Calculated properties

rev-vdW-DF2//r2SCAN+rVV10 run on β-Si3N4(0001) surface with 6.0 NH2/nm² and 6.0 NH/nm², reaction N-SiH2(NEt2)* + NH2 → N-SiH2(NEtCHMe)* + NH3 (hydrogen abstraction by a radical; following N-H* + SiH2(NEt2)2 → N-SiH2(NEt2)* + HNEt2; the grafted Si is bonded to one NH of the surface), computational cell spanning 1.50 nm^2 (remark: not checked against measurements) finished: ΔE_rxn (separated reactants → separated products) = -0.90 eV, net energy change for adsorption plus surface reaction, starting from separated reactants and excluding product desorption = -1.06 eV, desorption energy of the gaseous byproduct = 0.16 eV
rev-vdW-DF2 run on Ti5Si3(0001) slab with one H atom substituted at the Si site 5.1 Å below its Si/Ti-terminated surface, H sitting off-center within the vacancy, E_f of the vacancy included (remark: this method missed its lab check on pure metals) finished: defect formation energy of substitutional H at Si site, referenced to gaseous ½ H2 and elemental solid Si = 2.96 eV